Simulation summary

With PBE0-D3(BJ) on r2SCAN+rVV10 geometries, we obtain for the reaction S-S + H2 → S-H + H-S of one molecule with one S-S bond in amorphous GeS2 (at one 2.05 Å bond picked for a low transition state and as typical, with the attacked S bonded to 1 S and 1 Ge, and the leaving S to 1 S and 1 Ge at an angle of 100° to the bond) (remark: barely checked against measurements; a learned potential made the glass; other bonds change too; probably about 0.2 eV too low, to judge by coupled cluster on molecules; includes a lasting rearrangement of the glass) an energy of the transition state with respect to the separated reactants (free molecule and glass) of 2.23 eV.
Calculations on the reaction As-As + HCl → As-Cl + H-As of one molecule with one As-As bond in amorphous As2Se3 network (one bond chosen as typical (2.5 Å), attacked As coordinated by 2 Se and 1 As, leaving As by 2 Se and 1 As, angles to the bond 89°, 101°) with rev-vdW-DF2 on r2SCAN+rVV10 geometries (remark: barely checked against measurements; a learned potential made the glass; probably about 0.2 eV too low, to judge by coupled cluster on molecules; the highest of 2 saddles) yield an energy of the transition state with respect to the separated reactants (free molecule and glass) of 0.81 eV and a barrier to reaction from the molecule's energetically most favourable state beside the bond of 0.66 eV.
Calculations on the reaction In-O + H2 → In-H + H-O of one molecule with one In-O bond in amorphous InGaZnO4 network (3-bond average, typical sites) with rev-vdW-DF2 on r2SCAN+rVV10 geometries (remark: barely checked against measurements; a learned potential made the glass; probably about 0.2 eV too low, to judge by coupled cluster on molecules; the search is unsure in glasses with a metal; reducing the cations instead may be far more favourable) yield an energy of the transition state with respect to the separated reactants (free molecule and glass) of 1.68 eV.
Calculations on the reaction Ga-O + H2S → Ga-SH + H-O of one molecule with one Ga-O bond in amorphous Ga2O3 network (at a typical 2.01 Å bond making Ga–O–Ga angles of 107° and 131°, target Ga bonded to 6 O, leaving O to 3 Ga) with r2SCAN+rVV10 (remark: barely checked against measurements; a learned potential made the glass; other bonds change too; probably about 0.2 eV too low, to judge by coupled cluster on molecules; the search is unsure in glasses with a metal) yield an energy of the transition state with respect to the separated reactants (free molecule and glass) of 2.67 eV and a barrier to reaction from the molecule's energetically most favourable state beside the bond of 0.26 eV.